Computed values

## (2×1) reconstruction of clean Si(001), band of the Sn-H stretch of SnH bonded to three Si (one mode per cell) at the reacting site after the step AsH3(g) → AsH2* + H* (at the two atoms of one dimer (bare Si and bare Sn)), supercell cross-section 2.4 nm²
r2SCAN+rVV10 results
remark: the product may have lower forms
harm. freq.: 1871 1/cm
anharmonic vibrational frequency in the Morse approximation: 1803 1/cm
harmonic wavenumber with deuterium substituted for hydrogen: 1328 1/cm

## α-cristobalite SiO2(101) with 4.9 single silanols per nm², band of the bend of SH bonded to Mo (one mode per cell) at the reacting site after the step O-MoCl4* + H2S → O-MoCl3(SH)* + HCl (earlier: MoCl5 binds at O-H and loses Cl as HCl), 1.6 nm² cell
PBEsol results
remark: such values missed their lab check in r2SCAN+rVV10; the product may have lower forms
harm. freq.: 687 1/cm

## Si0.5Ge0.5(100), with OH on each dimer's Si and H on its Ge, on alternate sides of the row, band of the bend of OH bonded to Si (mixed with the Si-O stretch of OH bonded to Si; motion of the slab's own bonds; one mode per cell) at the reacting site before the step O-H* + Hf(NMe2)4 → O-Hf(NMe2)3* + HNMe2, supercell cross-section 1.2 nm²
rev-vdW-DF2 results
remark: one random arrangement of the alloy
harm. freq.: 855 1/cm

## wurtzite ZnO, Cu–S complex (Cu(Zn)–S(O)), charge +2, C1 symmetry, local vibrational mode: the 3rd highest of 3 found about its light atoms, mostly of atoms other than the defect's S, in a phonon gap
RPBE at r2SCAN's lattice results
remark: its lab check passed, but had no case like this
harm. freq.: 297 1/cm

## β-Si3N4(0001) with 6.0 NH2 and 6.0 NH per nm², band of the Si-N stretch of NH2 bonded to Hf and Si (one mode per cell) at the reacting site after the step N-H* + Hf(NEtMe)4 → N-Hf(NEtMe)3* + HNEtMe, 1.5 nm² cell
r2SCAN+rVV10 results
remark: such values missed their lab check in r2SCAN+rVV10; the product may have lower forms
harm. freq.: 797 1/cm
harmonic wavenumber with deuterium substituted for hydrogen: 773 1/cm

## clean Ru(0001), band of the umbrella of CH3 bonded to Al and Ru (one mode per cell) at the reacting site after the step AlMe3 → AlMe2* + Me*, supercell cross-section 1.0 nm²
rev-vdW-DF2 results
remark: such values missed their lab check in r2SCAN+rVV10; the product may have lower forms
harm. freq.: 1172 1/cm

## a-InGaZnO4 surface at a coverage of 6.9 OH/nm², band of the O-H stretch of OH bonded to Ga (one mode per cell) at the reacting site before the step O-H* + O-AlMe2* → (O)2AlMe* + CH4 (earlier: AlMe3 monomer binds at O-H and loses Me as CH4), supercell cross-section 1.2 nm²
PBEsol results
remark: such values missed their lab check in r2SCAN+rVV10; one small patch, and a learned potential made the glass
harm. freq.: 3701 1/cm

## theta-Al2O3 in No. 12, Mg–N complex (Mg(Al)–N(O)), charge +1, at a 3-fold site of O, C1 symmetry, local vibrational mode: the only one, mainly a stretch of O-N
r2SCAN results
remark: its lab check passed, but had no case like this
harm. freq.: 1022 1/cm
harmonic vibrational frequency with the defect's ¹⁴N replaced by ¹⁵N: 1004 1/cm
harmonic vibrational frequency with ¹⁸O substituted for ¹⁶O at an O site 1.40 Å from the defect N atom: 999 1/cm